Within r²SCAN, Th8Al4H11 in P-42m is found to have a states at Fermi level with spin-orbit coupling of 0.27 per eV per atom.
Within r2SCAN+rVV10, AuAsTe$_4$ in C2/m, No. 12 is found to have a reflectance (450 nm) of 80 %, a reflectance (550 nm) of 83 %, a reflectance (633 nm) of 88 % and a reflectance (650 nm) of 88 %.
LiPmS$_2$ in R-3m, No. 166 was studied in r²SCAN, where its field gradient Vzz (Li) equals 0.028 ×10²¹ V/m², its field gradient's asymmetry (Li) equals 0.00, its quadrupole coupling size (Li) equals 0.027 MHz, its highest NQR line (Li) equals 0.013 MHz, its field gradient Vzz (S) equals -0.35 ×10²¹ V/m² and its field gradient's asymmetry (S) equals 0.00.
Within r²SCAN, La$_2$FeIrSi$_4$ in Amm2, No. 38 is found to have a volume of 18.7 Å³/atom.